Computed values

When Zr₃N₂ in R-3c, #167 is calculated with r2SCAN meta-GGA, the imaginary part of the interband dielectric function at 0.5 eV is 56, the imaginary part of the interband dielectric function at 0.75 eV is 40, the imaginary part of the interband dielectric function at 1 eV is 29, the imaginary part of the interband dielectric function at 1.25 eV is 23, the imaginary part of the interband dielectric function at 1.5 eV is 16 and the imaginary part of the interband dielectric function at 2 eV is 12.

We ran r2SCAN+U on KCoCrF₆ in P-1, #2 and found that its mean net atomic charge of K from Bader analysis is 0.93 e, its mean net atomic charge of Co from Bader analysis is 1.56 e, its mean net atomic charge of Cr from Bader analysis is 2.07 e and its mean net atomic charge of F from Bader analysis is -0.76 e.

When Hg₃PI₃ in Pm, #6 is calculated with r2SCAN+rVV10, the computed Eg^dir (with SOC) is 1.01 eV.

When Cs3OsN3 in P63/m is calculated with HSE06 hybrid DFT, the computed band gap is 3.21 eV.

When C₄H₄O₄Pb in P2₁/c, #14 is calculated with r2SCAN+rVV10, the C46 is -1.4 GPa.

When La₇BCl₁₂ in R-3, #148 is calculated with HSE06 hybrid DFT, the maximum absolute local magnetic moment on La (atomic-sphere integration) is 0.17 μ_B and the maximum absolute local magnetic moment on B (atomic-sphere integration) is 0.13 μ_B.

When ZnGa₃ON₃ in P1, #1 is calculated with r2SCAN meta-GGA, the C45 is 0.9 GPa, the C46 is 0.5 GPa and the C56 is 0.1 GPa.

When MgZrNi in Cmcm, #63 is calculated with r2SCAN meta-GGA, the C44 is 74.9 GPa, the C55 is 67.4 GPa and the C66 is 20.3 GPa.

When CaRhZnGa₂ in I-4m2, #119 is calculated with r2SCAN meta-GGA, the ⟨V_Bader⟩(Ca) is 13.9 Å3, the ⟨V_Bader⟩(Rh) is 22.5 Å3, the ⟨V_Bader⟩(Zn) is 16.1 Å3 and the ⟨V_Bader⟩(Ga) is 19.4 Å3.

When K₃Cu₃Ta₂S₈ in C2/c, #15 is calculated with r2SCAN+rVV10, the formation energy per atom is -1.12 eV atom⁻¹.

When CaIrIn₃ in Pnma, #62 is calculated with r2SCAN meta-GGA, the ρλ along the worst axis is 33.8 ×10⁻¹⁶ Ω m².

We ran r2SCAN meta-GGA on Ba2In3Ga4Ge in P-4m2 and found that its R(450 nm) is 61 %, its R(550 nm) is 58 %, its R(633 nm) is 58 % and its R(650 nm) is 58 %.

We ran r2SCAN meta-GGA on Pt in I4/mmm and found that its ρλ along the worst axis is 4.12 ×10⁻¹⁶ Ω m².

When CdGaF₅·7H₂O in P-1, #2 is calculated with r2SCAN+rVV10 shifted to the HSE06 gap, the real part of the refractive index at 589 nm with the electric field 11° off the a axis is 1.45, the principal refractive index at 589 nm (axis inclined 33° to c) is 1.45 and the real part of the refractive index at 589 nm with the electric field 52° off the b axis is 1.47.

We ran r2SCAN meta-GGA on Y₂AuAl₂ in C2/m, #12 and found that its density of states at the Fermi level is 0.51 per eV per atom.

When U2OsAl3 in P63/mmc is calculated with r2SCAN meta-GGA (remark: metallic, and in good metals electrons carry most of the heat), the ratio of bulk to shear moduli (K/G) is 1.56, the longitudinal acoustic velocity is 4.34 km s⁻¹, the transverse wave speed cT is 2.55 km s⁻¹, the mean acoustic wave velocity is 2.83 km s⁻¹, the T_Debye is 317 K and the lower limit of lattice thermal conductivity is 0.74 W/mK.

We ran r2SCAN meta-GGA on MgAuZn in P63/mmc and found that its hyperbolic spectral bandwidth Δ(ħω) is 0.00 eV and its mean ε2 over 800–2500 nm (interband only, no Drude term) is 43.

When Ca₃Pd₇In₂ in R-3m, #166 is calculated with r2SCAN meta-GGA, the unscreened plasma energy of the conduction electrons is 3.47 eV, the unscreened plasma energy (minimum over polarisation directions) is 3.00 eV, the lowest-energy plasmon is 8.42 eV, the −ε1/ε2 at 633 nm is 0.37, the solar absorptance of an opaque sample is 37 % and the VLT (10 nm film) is 29 %.

When C5H12CuN2O4 in P-1 is calculated with r2SCAN+rVV10, the number of 2p electrons per nitrogen atom in filled states is 2.5, the centroid of the occupied N 2p PDOS (E_VBM = 0) is -6.77 eV, the number of 1s electrons per hydrogen atom in filled states is 0.7, the centroid of the occupied H 1s PDOS (E_VBM = 0) is -5.45 eV, the number of 3d electrons per copper atom in filled states is 9.3 and the centroid of the occupied Cu 3d PDOS (E_VBM = 0) is -2.05 eV.

When AlCrRhO₆ in P4₂nm, #102 is calculated with r2SCAN meta-GGA, the ρλ along the worst axis is 49.7 ×10⁻¹⁶ Ω m² and the degree of transport spin polarisation is 100 %.

When CsPb₃Cl₇ in C2/m, #12 is calculated with r2SCAN+rVV10, the n-type DOS effective mass is 1.3 m_0, the conduction band effective density of states Nc at 300 K is 3.6e+19 per cm³, the energy separation to the next conduction band is 0.57 eV, the valence-band hole effective mass is 1.8 m_0, the density of states effective mass of holes is 5.1 m_0 and the effective density of states in the valence band at 300 K is 2.9e+20 per cm³.

When Ba₆As₃P in P2₁/c, #14 is calculated with r2SCAN+rVV10, the ⟨V_Bader⟩(Ba) is 33.4 Å3, the ⟨V_Bader⟩(As) is 51.8 Å3 and the ⟨V_Bader⟩(P) is 43.9 Å3.

We ran r2SCAN + spin-orbit coupling on potassium metaarsenite in Pbcm, #57 and found that its SOC-induced valence-band spin splitting is 0.00 meV, its valence-band spin-splitting coefficient α is 0.00 eV Å, its spin-splitting energy ΔE (CB) is 0.00 meV and its k-linear conduction-band spin-splitting coefficient is 0.00 eV Å.

We ran HSE06 hybrid DFT on CrTa₂S₆ in C2/m, #12 and found that its computed direct gap Eg^dir is 0.46 eV and its computed band-gap energy (incl. SOC) is 0.46 eV.